DFT results

* low-density amorphous InGaZnO4 (4.75 g/cm³), O atom (bonded to 2 In and 2 Zn; 2.89 Å from the defect) at interstitial H (charge +1; as a hydroxyl; nearest metals In at 2.6 Å, In at 2.7 Å, Zn at 3.0 Å, Zn at 3.6 Å and Zn at 3.8 Å): r2SCAN (remark: such values missed their lab check; a learned potential made the glass) ¹⁷O C_Q 2.54 MHz, η_Q 0.30
* gas-phase dissociation FeCp(NH2) → FeCp + NH2: r²SCAN-D4//ωB97X-D3(BJ) (remark: not checked against measurements; a ground state's spin is unsure) BDE at 0 K 3.52 eV
* amorphous HfO2 with 6.7 OH per nm², reaction WCl5 → WCl4* + Cl*, 1.19 nm² cell, gas at 10 Pa: transition-state theory on rev-vdW-DF2//r²SCAN+rVV10 (remark: this method missed its lab check on sticking probabilities; a higher saddle may lie on the way; one patch of a glass that a learned potential made; other bonds change too) common logarithm of the rate coefficient for the reverse process (per second) at 250 °C 4.3
* Si(CH3)3-OSiH3 + H2O reaction (aqueous, NH3-assisted, Si-O cleavage, low-k OSG cluster model), 3 further explicit waters, etchant at 1 mol/L, direct path with no adduct: ωB97M-V/SMD//B3LYP-D4 (remark: this method missed its lab check) E_elec(RC) rel. to isolated reactants -30.1 kJ mol⁻¹, electronic energy of the transition state relative to the separated reactants (Si-O forms, Si-O breaks and H transfer) 34.7 kJ/mol, electronic energy of the post-reaction complex with respect to the separated reactants -31.2 kJ mol⁻¹
* H-covered AlN(0001)-2×2 with N adatoms, neutral P atom on N's site, 1.00 nm² cell: r²SCAN+rVV10 (remark: its k-points omit Γ, so the gap may be too wide) highest occupied level of the slab (with P in the fourth atomic layer, relative to vacuum) -5.69 eV, lowest unoccupied level of the slab (with P in the fourth atomic layer, relative to vacuum) -2.00 eV, highest occupied level of the slab (with P in the sixth atomic layer, relative to vacuum) -5.95 eV, lowest unoccupied level of the slab (with P in the sixth atomic layer, relative to vacuum) -1.98 eV
* amorphous phase of In-Ga-Zn-O with 3:1:2 cation stoichiometry, O atom (bonded to 2 In and 1 Ga; to 1 In, 1 Ga and 2 Zn without the defect; 2.12 Å from the defect) at an O vacancy holding two H (charge +2; as one H on metal and a hydroxyl; the missing O was bonded to 1 In, 1 Ga and 2 Zn; nearest metals Zn at 1.7 Å, Ga at 2.0 Å, Zn at 2.1 Å, In at 3.0 Å and Ga at 3.4 Å): LAK on r²SCAN geometries (remark: such values missed their lab check; a learned potential made the glass; includes a lasting rearrangement of the glass) ¹⁷O C_Q 4.90 MHz
* clean Mo(110) surface, surface Mo atom (bonded to 10 Mo, and to O of the adsorbate; 0.1 Å above the adsorbate-free surface's top heavy atom; one of 2 alike) beside intact adsorbed CoCp(CO)2, coverage 0.89 per nm²: r²SCAN ΔSCF on r²SCAN+rVV10 geometries (remark: its lab check passed, but had no case like this) Mo 3d5/2 BE (vs. E_F, one-point calibration to experiment) 227.87 eV, Mo 3d5/2 binding energy shift relative to the substrate peak -0.03 eV, initial-state contribution to the Mo 3d5/2 core-level shift relative to the substrate peak 0.12 eV, Mo 3d5/2 final-state shift vs. the substrate line -0.15 eV
* wurtzite AlN with Ca on 25% of the cation sites and Si on 25% of the cation sites, stress-free, one quasi-random Al24Ca12Si12N48 cell: PBEsol (remark: the same calculation in r2SCAN+rVV10 missed its lab check) ion-clamped dielectric constant perpendicular to c 5.03, ε_zz^∞ (z ∥ c) 5.11
* Al adatom on Al-terminated L12 Al3Sc(110), ideal cut, lowest-energy termination: r2SCAN (remark: not checked against measurements) Vineyard attempt frequency across [001] 19 THz, ν_imag at the saddle point (magnitude), across [001] 1.8 THz
* CCCC(ads) → 2 C2(ads) on NiSi(111) with Ni/Si termination: rev-vdW-DF2 (remark: this method missed its lab check; the saddle has no imaginary mode on a rigid slab) activation energy from the adsorbed reactant 1.54 eV
* clean Cu(111) surface, bis(cyclopentadienyl)cobalt adsorbed on a full inhibitor layer of acetylacetone (enol) (bound by Hacac → C5H7O2* + ½ H2; 2.7 per nm²), 1.48 nm² cell, gas at 10 Pa: transition-state theory on rev-vdW-DF2//r²SCAN+rVV10 (remark: not checked against measurements; the inhibitors move aside, over an unknown barrier; with estimated vibrations) base-10 logarithm of the equilibrium fractional coverage of the intact adsorbate at 250 °C, without reactions -7.0
* gas-phase silylation WH2Cp2 + SiH4 → WH2(SiH3)Cp + CpH: ωB97M-V//ωB97X-D3(BJ) (remark: not checked against measurements; a ground state's spin is unsure; strong spin-orbit coupling is left out) enthalpy change of the reaction at 298 K 300.4 kJ mol⁻¹, Δ_rG(100 °C, 1 bar) 268.6 kJ mol⁻¹, Δ_rG(200 °C, 1 bar) 260.1 kJ mol⁻¹, Δ_rG(300 °C, 1 bar) 251.4 kJ mol⁻¹, Δ_rG(400 °C, 1 bar) 242.8 kJ mol⁻¹